We ran hybrid DFT (HSE06) on an antimony-for-sulfur substitution in rhombohedral MoS2 (substitutional site 3a, coordination number 3 with Mo ligands, mean bond length at the site 2.40 Å) and found that its Sb–Mo nearest-neighbour bond length for charge -1 is 2.71 angstrom and its off-center displacement of Sb (charge state -1) is 0.42 angstrom.